Computed values

| Formula | Symmetry | System | Theory | Remark | Result |
|---|---|---|---|---|---|
| tetragonal Li-Y-Cu compound LiY2Cu2 | P4/mbm | - | vdW-DF2 | doubtful | average DOS within approximately ±0.2 eV of the Fermi level 0.849 states/eV per atom |
| tetragonal La-Au-Ga compound LaAuGa6 | P4/mmm | biaxially strained by +3% in the (001) plane | DFT (PBEsol) | - | average DOS within approximately ±0.2 eV of the Fermi level 0.282 states/eV per atom; total energy per atom referenced to zero strain 13.76 meV/atom; ⟨σ∥⟩ (tension positive) 3.637 GPa |
| monoclinic Sn3Se4 (tin selenide) | C2/m | biaxially strained by -2% in the (001) plane | DFT (PBEsol) | - | average DOS within approximately ±0.2 eV of the Fermi level 0.370 states/eV per atom; total energy per atom referenced to zero strain 4.530 meV/atom; ⟨σ∥⟩ (tension positive) -1.284 GPa |
| hexagonal tantalum nitride | P63/mmc | - | rSCAN | - | average DOS within approximately ±0.2 eV of the Fermi level 0.443 states/eV per atom |